First-principles data

## Si (top layer: 20 nm, As 1×10²⁰ cm⁻³, substrate: B 1×10¹⁸ cm⁻³, anneal: 20 s at 1000 °C)
VASP (r2SCAN) with the Fermi model results
distance the dopant is driven in: 14.5 nm
sheet resistance R<sub>s</sub>: 533 Ω/sq
dopant roll-off at the junction: 1.96 nm/decade
surface active concentration C<sub>act</sub>: 7.38 10¹⁹ cm⁻³

## 20-nm-thick silicon with 5×10¹⁹ phosphorus atoms/cm³ on a wafer with 1×10¹⁷ indium atoms/cm³ following an anneal of 0.0065 s at 1200 °C
Our DFT code (PBEsol) results
distance the dopant is driven in: 2.91 nm
sheet resistance R<sub>s</sub>: 872 Ω/sq
dopant roll-off at the junction: 0.629 nm/decade
surface active concentration C<sub>act</sub>: 5.00 10¹⁹ cm⁻³